{"formula": "gas-phase reaction W(OiPr)5 → W(OiPr)4 + OiPr", "xc": "PBE0-D3(BJ)", "W-O bond distance to the departing ligand in the reactant complex [angstrom]": 1.940, "total WMBO to the leaving ligand": 0.79, "compliance-based force constant of the bond that breaks [N/m]": 321, "Bader charge of the leaving ligand in the reactant [e]": -0.59, "De (frozen fragment geometries) [kJ mol⁻¹]": 482}
{"formula": "gas-phase dissociation Mo(NtBu)2Br2⁺ → Mo(NtBu)2Br⁺ + Br", "xc": "ωB97M-V//ωB97X-D3(BJ)", "remark": "not checked against measurements", "E_diss at 0 K [eV]": 2.59}